{"formula": "ordered Ta0.5Nb0.5Co3", "sg": "P4/mmm", "case": "ε_[001] = +4.5%, uniaxial", "xc": "SevenNet-0 (machine-learned potential)", "strain energy [meV atom⁻¹]": 9.029, "longitudinal stress in uniaxial tension (+) or compression (−) [GPa]": 5.538}
{"formula": "TiZrHf2O8", "sg": "Cmmm", "case": "+2.4% biaxial (010) strain at constant perpendicular cell length", "xc": "PET-OMat-S (machine-learned potential)", "strain energy [meV atom⁻¹]": 23.31, "average in-plane stress (tensile positive) [GPa]": 11.98}
{"formula": "Ni2PAs", "sg": "C2/m", "case": "+2.4% biaxial strain in the (100) plane, other dimensions held", "xc": "SevenNet-l3i5 (machine-learned potential)", "strain energy [meV atom⁻¹]": 14.37, "average in-plane stress (tensile positive) [GPa]": 6.730}
{"formula": "ordered InTe0.5Se0.5", "sg": "Cm", "case": "ε_[100] = -0.8%, uniaxial", "xc": "PBE+D3(BJ)", "strain energy [meV atom⁻¹]": 0.306, "longitudinal stress in uniaxial tension (+) or compression (−) [GPa]": -0.374}
{"formula": "LaKC2O6", "sg": "Cm", "case": "biaxial ε∥ = +3%, (001) plane", "xc": "AM05", "strain energy [meV atom⁻¹]": 6.147, "average in-plane stress (tensile positive) [GPa]": 2.333}
{"formula": "ordered Si0.375Ge0.625", "sg": "P-43m", "case": "biaxial ε∥ = -0.5%, (001) plane", "xc": "Tersoff (force field)", "strain energy [meV atom⁻¹]": 0.520, "average in-plane stress (tensile positive) [GPa]": -0.777}
{"formula": "SnPb5S4Se2", "sg": "P1", "case": "biaxial ε∥ = +1%, (001) plane", "xc": "PBEsol", "strain energy [meV atom⁻¹]": 2.309, "average in-plane stress (tensile positive) [GPa]": 1.353}
{"formula": "ordered Sn0.25Ge0.625Si0.125", "sg": "I-42m", "case": "biaxial ε∥ = -2%, (001) plane", "xc": "GFN1-xTB (tight binding)", "strain energy [meV atom⁻¹]": 5.853, "average in-plane stress (tensile positive) [GPa]": -1.817}
{"formula": "In2Sc5N7", "sg": "I4/mmm", "case": "biaxial ε∥ = -2%, (110) plane", "xc": "MACE-MPA-0 (machine-learned potential)", "strain energy [meV atom⁻¹]": 11.97, "average in-plane stress (tensile positive) [GPa]": -8.474}
{"formula": "ordered Mg0.75Zn0.25O", "sg": "Pmm2", "case": "biaxial ε∥ = +0.75%, (010) plane", "xc": "rigid-ion Morse (force field)", "strain energy [meV atom⁻¹]": 1.010, "average in-plane stress (tensile positive) [GPa]": 1.902}
{"formula": "NbScC2", "sg": "R-3m", "case": "+1% biaxial (0001) strain at constant perpendicular cell length", "xc": "MACE-MPA-0 (machine-learned potential)", "strain energy [meV atom⁻¹]": 3.584, "average in-plane stress (tensile positive) [GPa]": 4.720}
{"formula": "NiCo2Pt", "sg": "P3m1", "case": "ε_[1-100] = -0.8%, uniaxial", "xc": "EAM (force field)", "strain energy [meV atom⁻¹]": 0.335, "longitudinal stress in uniaxial tension (+) or compression (−) [GPa]": -1.133}
{"formula": "defect chalcopyrite Al2CdTe4", "case": "biaxial ε∥ = -1.5%, (001) plane", "xc": "PET-OMat-S (machine-learned potential)", "strain energy [meV atom⁻¹]": 1.637, "average in-plane stress (tensile positive) [GPa]": -0.543}
{"formula": "Ga5In2As7", "sg": "P1", "case": "biaxial ε∥ = +2.4%, (100) plane", "xc": "PBE", "remark": "doubtful: it relaxed to a cell whose proportions differ from the given one's by over 8%", "strain energy [meV atom⁻¹]": 9.775, "average in-plane stress (tensile positive) [GPa]": 2.564}
{"formula": "BaSr2Ti2SnO9", "sg": "P3m1", "case": "+2% biaxial strain in the (11-20) plane", "xc": "PBE", "strain energy [meV atom⁻¹]": 7.603, "average in-plane stress (tensile positive) [GPa]": 4.532}
{"formula": "rutile germanium dioxide", "case": "+2.25% biaxial (001) strain at constant perpendicular cell length", "xc": "rigid-ion Morse (force field)", "strain energy [meV atom⁻¹]": 16.58, "average in-plane stress (tensile positive) [GPa]": 11.65}
{"formula": "PbSiO3 (lead metasilicate)", "sg": "Pm-3m", "case": "[001]–[110] shear strain: +2.25%", "xc": "MACE-MPA-0 (machine-learned potential)", "strain energy [meV atom⁻¹]": 2.836, "shear stress component [GPa]": 3.779}
{"formula": "NiO (nickel oxide)", "sg": "P4_2/mmc", "case": "ε_[100] = -2%, uniaxial", "xc": "LDA", "strain energy [meV atom⁻¹]": 2.887, "longitudinal stress in uniaxial tension (+) or compression (−) [GPa]": -5.007}
{"formula": "orthorhombic perovskite strontium zirconate", "sg": "Pnma", "case": "ε_[010] = -1.5%, uniaxial", "xc": "PET-OMat-S+D3(BJ) (machine-learned potential)", "strain energy [meV atom⁻¹]": 2.253, "longitudinal stress in uniaxial tension (+) or compression (−) [GPa]": -3.522}
{"formula": "LiAg2Cl2Br", "sg": "P3m1", "case": "biaxial ε∥ = +1.5%, (0001) plane", "xc": "PBE", "strain energy [meV atom⁻¹]": 1.092, "average in-plane stress (tensile positive) [GPa]": 0.473}
{"formula": "InGaP2", "sg": "P3m1", "case": "-1% uniaxial strain along [1-100]", "xc": "PBE", "strain energy [meV atom⁻¹]": 0.767, "longitudinal stress in uniaxial tension (+) or compression (−) [GPa]": -0.997}
{"formula": "CdMgNF", "sg": "P3m1", "case": "biaxial ε∥ = +1.5%, (0001) plane", "xc": "PET-OMat-S (machine-learned potential)", "strain energy [meV atom⁻¹]": 2.564, "average in-plane stress (tensile positive) [GPa]": 1.654}
{"formula": "ordered In0.5Ga0.5N", "sg": "P3m1", "case": "[11-20]–[1-100] shear strain: +1.5%", "xc": "PBE", "strain energy [meV atom⁻¹]": 0.678, "shear stress component [GPa]": 1.043}
{"formula": "GeBr4", "sg": "P-43m", "case": "+3% biaxial strain in the (001) plane", "xc": "LDA", "strain energy [meV atom⁻¹]": 2.240, "average in-plane stress (tensile positive) [GPa]": 0.349}